Calculated properties

* InGaZnO4 (amorphous, 6.9 surface OH per nm²), surface Zn atom (bonded to 3 O, and to N of the adsorbate; 1.0 Å below the adsorbate-free surface's top heavy atom) beside intact adsorbed (3-dimethylaminopropyl)dimethylindium, adsorbed at an areal density of 0.86/nm²: r2SCAN ΔSCF on r2SCAN+rVV10 geometries (remark: its lab check passed, but had no case like this; one small patch, and a learned potential made the glass; the surface is metastable, as it has a lower form; partly dissociated, with a bond stretched by over 18%; its calibration, in a metal, may not carry over; a bond of the surface opens) core-level Zn 2p3/2 binding energy (from the vacuum level of the adsorbate-free surface, calibrated to one measured line) 1026.04 eV
* wz-AlN with Zr and compensating vacancies on 6.25% and 2.08% of the cation lattice sites, respectively, uniform switching path through layered-hexagonal, (0001) film, ε_biax = -3%, one quasirandom Al44Zr3N48 cell: r2SCAN+rVV10 (remark: this method missed its lab check; real films switch at far lower fields) intrinsic coercive field from the path's steepest slope (forward) 44.0 MV/cm, intrinsic coercive field from the path's steepest slope (backward) 43.9 MV/cm
* Zn replacing Hf near the interface of an amorphous HfO2 layer on amorphous In3GaZn2O8, z = 2.0 Å into a-HfO2 (z = 0 at interface 1), bonding neighbors: 8 O: TASK (remark: one site in one model; a metastable level in HSE06; involves a charge at which the stack's own anions bond to each other; not converged with the cell's size; the same calculation in HSE06 missed its lab check) transition level above valence band of amorphous In3GaZn2O8 (+2/+1) 0.29 eV
* CaO [Fm-3m, cubic], under [110] uniaxial tensile stress: GGA-PBEsol (remark: not checked against measurements; in r2SCAN an instability sets in before the peak) engineering tensile strain at the peak stress 30 %
* splitting of surface-bound SiH2I2 into surface-bound SiH2I and one iodine adatom on the Si termination of C54-TiSi2(111) precovered with CH3CH(CH3)O at an areal density of 4.4 nm⁻², in-plane cell area 1.36 nm²: harmonic transition-state theory on RPBE//rev-vdW-DF2 (remark: the layer has a lower arrangement that the search missed; the surface itself rearranges; counts from the reactant's rearranged layer; the top may be too high, as its layer is in a higher form than the reactant's; the search may have missed a lower arrangement of the layer; getting through the layer probably has a higher barrier; no saddle, and the path may rise further) log10 of the reaction probability per collision from the gas (300 °C, if the layer doesn't block it) -28.0
* reaction ZrCp2Cl2* + AlCl2* → ZrCp2Cl* + AlCl3* on Al-terminated D023-ZrAl3(110): r2SCAN+rVV10//rev-vdW-DF2 (remark: this method puts whole depositions too far uphill) reaction energy (each species adsorbed separately) -0.50 eV
* polar orthorhombic HfO2 [Pca21, orthorhombic], F_O-Ti_Hf complex, charge +2, spin 1/2, on the O site with 3 Hf at a mean 2.10 Å, about C1 symmetry, nucleus: O with 3 Hf at 2.05 to 2.17 Å, 2.78 Å from the atom with the most spin: HSE06 (remark: the electron may be partly the host's own) principal ¹⁷O hyperfine value (smallest in size) 0.32 MHz, principal ¹⁷O hyperfine value (middle in size) 0.48 MHz, principal ¹⁷O hyperfine value (largest in size) -13.1 MHz, core-polarization part of the isotropic ¹⁷O hyperfine coupling 3.67 MHz
* gaseous WHF3, name: trifluorohydridotungsten: G0W0@ωB97X-D3(BJ)//ωB97X-D3(BJ) (remark: not checked against measurements) binding energy of occupied level 7 (counted from the highest, with levels of like energy grouped) 17.0 eV, binding energy of occupied level 8 (counted from the highest, with levels of like energy grouped) 36.6 eV, binding energy of occupied level 9 (counted from the highest, with levels of like energy grouped) 37.2 eV
* C-type Sc2O3, Mo_i: r²SCAN Bader charge of the Mo atom (defect charge +6) 2.76 e, Bader charge of the Mo atom (defect charge +5) 2.46 e, Bader charge of the Mo atom (defect charge +4) 2.16 e, Bader charge of the Mo atom (defect charge +3) 1.82 e, Bader charge of the Mo atom (defect charge +1) 1.06 e, Bader charge of the Mo atom (defect charge 0) 0.69 e
* the reaction NH3* → NH2* + H* on Ru(10-15) precovered with 1.8 acac per nm², 1.69 nm² cell, acac: acetylacetonate: RPBE//rev-vdW-DF2 activation barrier from the adsorbed reactant 1.26 eV, reverse activation barrier from the separately adsorbed products 1.38 eV
* gas-phase oxidative addition of CH3OH at Rh(hfac)(CO) to form RhH(CH3O)(hfac)(CO), hfac: hexafluoroacetylacetonate: transition-state theory with Eckart tunneling on PW6B95-D3(BJ)//ωB97X-D3(BJ) (remark: the same calculation in ωB97M-V missed its lab check on rates; may be far slower at low pressure) log10 of the rate constant in cm³ molecule⁻¹ s⁻¹ (100 °C, high-pressure limit) -17.3, log10 of the rate constant in cm³ molecule⁻¹ s⁻¹ (200 °C, high-pressure limit) -16.9, log10 of the rate constant in cm³ molecule⁻¹ s⁻¹ (300 °C, high-pressure limit) -16.5, log10 of the rate constant in cm³ molecule⁻¹ s⁻¹ (400 °C, high-pressure limit) -16.2
* gaseous In(OiPr)3, name: triisopropoxoindium: binary-encounter-Bethe (BEB) theory on G0W0 levels//ωB97X-D3(BJ) (remark: this method missed its lab check) peak total electron-impact ionization cross section 36.1 Å²
* gas-phase protolysis Ni(CH2CHCH2)Cp + PH3 → Ni(PH2)Cp + CH3CHCH2: transition-state theory with Eckart tunneling on PBE0-D3(BJ)//ωB97X-D3(BJ) (remark: the same calculation in ωB97M-V missed its lab check on rates; needs a change of spin, so may be far slower) log10 of the rate constant in cm³ molecule⁻¹ s⁻¹ (100 °C, singlet path, high-pressure limit) -20.6, log10 of the rate constant in cm³ molecule⁻¹ s⁻¹ (200 °C, singlet path, high-pressure limit) -19.2, log10 of the rate constant in cm³ molecule⁻¹ s⁻¹ (300 °C, singlet path, high-pressure limit) -18.2, log10 of the rate constant in cm³ molecule⁻¹ s⁻¹ (400 °C, singlet path, high-pressure limit) -17.5
* zinc-blende InP [F-43m, cubic], S_P, global-minimum configuration found for each charge state: HSE06 change in formation energy at a hydrostatic volume change of -1.5% (charge +1, Fermi level at the valence band top) 17 meV, change in formation energy at a hydrostatic volume change of +1.5% (charge +1, Fermi level at the valence band top) -17 meV, change in formation energy at -2% biaxial strain in the (001) plane (charge +1, Fermi level at the valence band top) 90 meV, change in formation energy at +2% biaxial strain in the (001) plane (charge +1, Fermi level at the valence band top) 100 meV, change in formation energy at -1% strain under uniaxial stress along [110] (charge +1, Fermi level at the valence band top) 56 meV, change in formation energy at +1% strain under uniaxial stress along [110] (charge +1, Fermi level at the valence band top) 26 meV
* amorphous In-Ga-Zn oxide (In:Ga:Zn = 5:1:3), Zn atom (bonded to 4 O at 1.96 to 2.08 Å), defect-free, quenched sample 5: LAK on r2SCAN geometries (remark: such values missed their lab check; a learned potential made the glass) quadrupole coupling C_Q of ⁶⁷Zn -9.1 MHz
* Mg-substituted InAlP2 (P-4m2, 3.12% of In atoms replaced, dopant density 3.4×10²⁰ cm⁻³), ordered alloy, neutral dopants in a periodic supercell, undoped r2SCAN lattice parameters, without SOC: TASK on r2SCAN geometries (remark: not checked against measurements) dopant scattering potential for holes (rms matrix element times cell volume, between states 0.48 Å⁻¹ apart and 0.17 eV from the band edge) 89 eV Å³
* beta-Ga2O3, Sb_Ga, 6-fold O-coordinated Ga site, mean distance 2.00 Å, total magnetic moment 1 μB for q = +1 and 0 μB for q = 0: HSE06 (remark: one charge is never the lowest (negative U); such barriers missed their lab check, and real ones can be far lower) classical capture barrier from the configuration-coordinate curves (electron capture at charge +1) 0.01 eV, Marcus capture barrier (electron capture at charge +1) 0.01 eV
* SiHBr3 adsorbed on Si-terminated Mo5Si3(110): detailed balance with unit sticking on rev-vdW-DF2 (remark: this method missed its lab check on binding energies) log10 of the desorption rate constant in s⁻¹ (200 °C) 11.4, log10 of the desorption rate constant in s⁻¹ (300 °C) 12.3, log10 of the desorption rate constant in s⁻¹ (400 °C) 12.8
* gaseous Rh(acac)(CO), name: (acetylacetonato)(carbonyl)rhodium: G0W0@ωB97X-D3(BJ)//ωB97X-D3(BJ) (remark: not checked against measurements) binding energy of occupied level 13 (counted from the highest, with levels of like energy grouped) 14.7 eV, binding energy of occupied level 14 (counted from the highest, with levels of like energy grouped) 15.2 eV, binding energy of occupied level 15 (counted from the highest, with levels of like energy grouped) 15.4 eV, binding energy of occupied level 16 (counted from the highest, with levels of like energy grouped) 16.3 eV, binding energy of occupied level 17 (counted from the highest, with levels of like energy grouped) 16.8 eV, binding energy of occupied level 18 (counted from the highest, with levels of like energy grouped) 17.9 eV
* amorphous In-Ga oxide (In:Ga = 1:5), O atom (bonded to 3 Ga; 2.62 Å from the defect) at an O vacancy holding one H (charge -1; as H on metal; the missing O was bonded to 3 Ga; nearest metals Ga at 1.8 Å, Ga at 1.8 Å, Ga at 2.0 Å, Ga at 3.3 Å and Ga at 3.6 Å): LAK on r2SCAN geometries (remark: such values missed their lab check; a learned potential made the glass; metals trap two of the electrons, and in HSE06 such forms are almost never as stable as charge +1) quadrupole coupling C_Q of ¹⁷O 4.89 MHz
* beta-Si3N4, V_N-H_i complex, N site type: 3 × Si at mean 1.74 Å, spin polarization 0 μB at q = 0 and 1 μB at q = -1, metastable minimum used for q = 0: r²SCAN (remark: one charge is never the lowest (negative U)) mass-weighted displacement ΔQ between the charge states (0/-1) 2.60 amu^½ Å, largest displacement of an atom between the charge states (0/-1) 0.58 Å
* hafnon (HfSiO4), vanadium substitutional on hafnium, charge -2, spin 3/2, about C2v symmetry, nucleus: O with 1 Si at 1.59 Å and 1 Hf at 2.00 Å, 2.74 Å from the atom with the most spin, mean of 2 alike: PBEsol on HSE06 geometries isotropic ¹⁷O hyperfine coupling a -7.14 MHz, axial ¹⁷O hyperfine coupling b (A∥ = a + 2b) -0.91 MHz, quadrupole coupling eQVzz/h of ¹⁷O -3.31 MHz, net spin on the atom (in its Voronoi cell) 0.025 electrons
* ZrB2 [P6/mmm, hexagonal], In_Zr, chemical-potential range limited by precipitation of the pure elements or by vacancies forming spontaneously, without other compounds as competing phases: RPBE on r2SCAN geometries (remark: not checked against measurements; may not be converged with the cell's size) solution energy (Zr-rich, In from bulk In) 5.67 eV, solution energy (B-rich, In from bulk In) 2.68 eV
* α-quartz SiO2 [P3221], C on Si's site next to a vacancy of O, net spin 1 μB at charge +1 and 0 μB at charge 0, in a metastable form at charge 0: r2SCAN + one-dimensional multiphonon theory with HSE06 coupling (remark: one charge is never the lowest (negative U); one vibration describes it poorly; from an extrapolated curve; other routes probably dominate; such values missed their lab check badly, and real capture can be far faster) direct multiphonon capture cross-section at 300 K (hole capture at charge 0) 6.3e-16 cm²